DFT results

formula, space group, case, theory, Em (3D) [eV]
CsErS2, P63/mmc, "S_i migration, path: the easiest that leads in all three directions", r2SCAN+rVV10 on a learned potential's paths, 0.90
SrMg2Bi2, P-3m1, "bismuth vacancy diffusion, ion charge: -3, path: the easiest that leads in all three directions", r2SCAN+rVV10 on a learned potential's paths, 3.23
K2AuSb, Cmcm, "K_i migration, ion charge: 1, path: the easiest that leads in all three directions", r2SCAN+rVV10 on a learned potential's paths, 0.43
ordered Mg0.125Zn0.875O, P3m1, "Mg_i migration, ion charge: 2, path: the easiest that leads in all three directions", r2SCAN on a learned potential's paths, 1.29
RbS3, P21/c, "rubidium vacancy diffusion, ion charge: 1, path: the easiest that leads in all three directions", r2SCAN+rVV10 on a learned potential's paths, 0.51
CaCuO2, P4/mmm, "oxygen vacancy diffusion, ion charge: -2, path: the easiest that leads in all three directions", r2SCAN on a learned potential's paths, 1.00
K2CuAs, Cmcm, "Cu migration by the vacancy mechanism, charge: 1, path: the easiest that leads in all three directions", r2SCAN+rVV10 on a learned potential's paths, 2.76
Cu3Al, Pmmn, "Cu migration by the interstitial mechanism, path: the easiest that leads in all three directions", r2SCAN on a learned potential's paths, 0.19
SrBi2O6, P-31m, "strontium vacancy diffusion, ion charge: 2, path: the easiest that leads in all three directions", r2SCAN on a learned potential's paths, 2.90
Ba2CaWN4, Fddd, "calcium vacancy diffusion, ion charge: 2, path: the easiest that leads in all three directions", r2SCAN on a learned potential's paths, 3.79
2H-ZnSe, -, "Zn_i migration, ion charge: 2, path: the easiest that leads in all three directions", r2SCAN on a learned potential's paths, 0.17
ZrPt, Cmcm, "Pt migration by the vacancy mechanism, path: the easiest that leads in all three directions", r2SCAN on a learned potential's paths, 3.39